First-principles data

Hg2ZnSe3 (No. 9), Va_Se, site 4a at 0.15 0.09 0.39 by r²SCAN+rVV10 with HSE06 band edges (remark: further charges may be stable) → (+2/0) charge transition level above the VBM 0.43 eV, (+2/0) charge transition level below the CBM 0.14 eV
CuGaOS (No. 14), Va_Cu by r²SCAN with HSE06 band edges → (0/−1) charge transition level above the VBM 0.13 eV, (0/−1) charge transition level below the CBM 1.21 eV